Compound	Space group	Functional	Density of states at the Fermi energy [per eV per atom]
YScB4	Immm	DFT-r2SCAN	0.29
monoclinic Sn4Au2Pt	C2/m	DFT-r2SCAN	0.40
rhombohedral Ta3ZnMg4N8	R-3m	DFT-r2SCAN	0.16
hexagonal InHf4C2Te	P-6m2	DFT-r2SCAN	0.15
hexagonal Sn3AuY5	P63/mcm	DFT-r2SCAN	0.66
Mg6In5Sb	P2/m	DFT-r2SCAN	0.38
monoclinic La6C2O3N	C2/m	DFT-r2SCAN	0.18
tetragonal Zn4RuY5	P4/mmm	DFT-r2SCAN	0.78
orthorhombic AlCuNi	Cmcm	DFT-r2SCAN	0.26
tetragonal GaRuSr2N	P4/mmm	DFT-r2SCAN	0.40
orthorhombic Au5IrMg6	Cmmm	DFT-r2SCAN	0.31
trigonal In2Zn2Au4Sr3	P-3m1	DFT-r2SCAN	0.48
monoclinic Co3Y4C5	C2/m	DFT-r2SCAN	0.33
tetragonal Ni4YAs2	P42/mnm	DFT-r2SCAN	0.73
tetragonal PdMgSc2	P4/mmm	DFT-r2SCAN	0.73
trigonal RhBiSrO6	P-31c	DFT-r2SCAN	0.28
UMoC2	Pnma	DFT-r2SCAN	0.61
Ba3Ir3In	Cmcm	DFT-r2SCAN	0.53
tetragonal RuMnHf2	P4/mmm	DFT-r2SCAN	0.69
tetragonal CdZr2	I4/mmm	DFT-r2SCAN	0.87
cubic ThSe	Fm-3m	r2SCAN+rVV10	0.71
AuSn2GeTe4	P2/m	r2SCAN+rVV10	0.27
TiNbC2	P4/mmm	DFT-r2SCAN	0.30
cubic AgNi4Sc	F-43m	DFT-r2SCAN	0.79
La2Mn3IrSi4	P-4m2	DFT-r2SCAN	0.41
tetragonal Co4LuB4	P42/nmc	DFT-r2SCAN	0.33
tetragonal AlPd5Ti	P4/mmm	DFT-r2SCAN	0.20
trigonal ordered Ba0.25Ca0.75Pd2	P3m1	DFT-r2SCAN	0.26
monoclinic VZr4Se8	C2/m	DFT-r2SCAN	0.37
Zr2RuB6	Pbam	DFT-r2SCAN	0.21
Ag3ZrBr8	R-3m	r2SCAN+rVV10	0.56
orthorhombic Ga2PtSrSi	Imm2	DFT-r2SCAN	0.32